Computed values

1. the gas-phase reaction SeH(NEt2) → Se + HNEt2: PBE0-D3(BJ) magnitude of the transition state's imaginary frequency 1484 cm-1, Se-H distance in the transition state (breaking bond) 1.567 Å, Se-N distance in the transition state (breaking bond) 1.994 Å, N-H distance in the transition state (forming bond) 1.439 Å